Simulation summary

crystal	symmetry	case	theory	remark	result
InGaAlN3	P3m1	+3.6% uniaxial strain along [0001]	PET-MAD-S 1.6 (machine-learned potential)	-	strain energy per atom 14.93 meV/atom; σ (uniaxial, tension positive) 10.87 GPa
NaCl-type tin selenide	-	+1% (001) biaxial strain	r²SCAN	-	strain energy per atom 2.302 meV/atom; mean in-plane stress (negative in compression) 1.391 GPa
Sr2PbSnO6	C2/m	+4.5% (001) biaxial strain	CHGNet 0.3.0+D3(BJ) (machine-learned potential)	-	strain energy per atom 25.73 meV/atom; mean in-plane stress (negative in compression) 6.264 GPa
Ge9Si	I-4m2	+2.25% shear strain between [001] and [110]	Tersoff (force field)	-	strain energy per atom 2.378 meV/atom; τ_shear 1.511 GPa
Zr4SSe7	-	sheet, +1.5% biaxial strain in its plane	PET-OMat-S (machine-learned potential)	-	strain energy per atom 4.197 meV/atom; avg. in-plane σ_2D (tension > 0) 1.060 N/m
TaW3Ag	Cm	uniaxially strained by -1% along [001]	PET-OMAD-S (machine-learned potential)	-	strain energy per atom 1.766 meV/atom; σ (uniaxial, tension positive) -3.459 GPa
In5AlAs6	P3m1	-2.25% (0001) biaxial strain	DFT-LDA	doubtful	strain energy per atom 11.26 meV/atom
AuAg9InSn	P4mm	uniaxially strained by -1% along [001]	PET-OMAD-S (machine-learned potential)	-	strain energy per atom 0.333 meV/atom; σ (uniaxial, tension positive) -0.600 GPa